Calculated properties

PBE run on HfSiO4 [P-421m], (100) surface, 4.5 Å film finished: electron affinity = 2.94 eV
HSE06@PBE run on LaSO(110) surface [#64], film 8.0 angstroms in thickness finished: electron affinity = 1.36 eV
optB88-vdW run on monoclinic GaTe [C2/m], sheet, 1 layer finished: electron affinity = 3.36 eV
PBE run on rock-salt ScN [Fm-3m], (110) surface, 12.8 Å film finished: electron affinity = 3.12 eV
PBE+D3(BJ) run on Y2Bi2Se3Te3 [#8], two-dimensional (2D) nanosheet, 2-layer (remark: doubtful) finished: electron affinity = 3.66 eV
vdW-DF2 run on W2MoS3Se3 [#8], two-dimensional (2D) nanosheet, 1-layer (remark: doubtful) finished: electron affinity = 4.57 eV
PBE run on AgCuCl2(11-20) surface [#156], film 3.9 angstroms in thickness finished: electron affinity = 3.71 eV
HSE06@PBE run on triarsenic acid [#2], two-dimensional (2D) nanosheet, 2-layer finished: electron affinity = 3.74 eV